First-principles data

| formula | symmetry | system | method | r2SCAN-calculated energy of nondissociative adsorption of CO2 [eV] |
|---|---|---|---|---|
| SnIn2Sc | P4/mmm, tetragonal | (111)-oriented surface | r2SCAN | -0.26 |
| Cd7Sm2 | P-3m1, trigonal | (0001)-oriented surface | r2SCAN | -0.08 |
| chalcopyrite SnMgAs2 | - | (110)-oriented surface | r2SCAN | -0.45 |
| Pb4TlSe5 | I4/mmm, tetragonal | (001)-oriented surface | r2SCAN | -0.15 |
| MoZrN | P4/nmm, tetragonal | (001)-oriented surface | r2SCAN | -0.70 |
| Sn2In2Sr | P-3m1, trigonal | (10-11)-oriented surface | r2SCAN | -0.61 |
| Ir5Fe3 | Cmmm, orthorhombic | (221)-oriented surface | r2SCAN | -0.30 |
| chalcopyrite CdGeAs2 | I-42d | (110) surface | r2SCAN | -0.19 |
| Sn5Se7 | C2/m, monoclinic | (001)-oriented surface | r2SCAN | -0.14 |
| GaGe2Bi | I-42d, tetragonal | (112)-oriented surface | r2SCAN | -0.10 |
| PdNiGe | P4/nmm, tetragonal | (001)-oriented surface | r2SCAN | -0.16 |
| W4Nb | R-3m, rhombohedral | (11-20)-oriented surface | r2SCAN | -1.69 |
| Bi5SnPt3 | P31m, trigonal | (0001)-oriented surface | r2SCAN | -0.08 |
| Zn11Ca | I4_1/amd, tetragonal | (210)-oriented surface | r2SCAN | -0.57 |
| Fe3InSn2 | P6/mmm | (0001) surface | r2SCAN | -0.51 |
| In5Cu2Ba | Immm, orthorhombic | (103)-oriented surface | r2SCAN | -0.28 |